gaseous FeBr2(CO), name: dibromo(carbonyl)iron by G0W0@ωB97X-D3(BJ)//ωB97X-D3(BJ) (remark: not checked against measurements) -> binding energy of occupied level 13 (counted from the highest, with levels of like energy grouped) 14.6 eV, binding energy of occupied level 14 (counted from the highest, with levels of like energy grouped) 16.8 eV, binding energy of occupied level 15 (counted from the highest, with levels of like energy grouped) 17.3 eV, binding energy of occupied level 16 (counted from the highest, with levels of like energy grouped) 18.3 eV, binding energy of occupied level 17 (counted from the highest, with levels of like energy grouped) 21.1 eV, binding energy of occupied level 18 (counted from the highest, with levels of like energy grouped) 23.5 eV
gaseous W(CO)4(PMe3), name: tetracarbonyl(trimethylphosphine)tungsten by G0W0@ωB97X-D3(BJ)//ωB97X-D3(BJ) (remark: not checked against measurements) -> binding energy of occupied level 13 (counted from the highest, with levels of like energy grouped) 15.2 eV, binding energy of occupied level 14 (counted from the highest, with levels of like energy grouped) 15.4 eV, binding energy of occupied level 15 (counted from the highest, with levels of like energy grouped) 15.4 eV, binding energy of occupied level 16 (counted from the highest, with levels of like energy grouped) 16.0 eV, binding energy of occupied level 17 (counted from the highest, with levels of like energy grouped) 17.5 eV, binding energy of occupied level 18 (counted from the highest, with levels of like energy grouped) 18.0 eV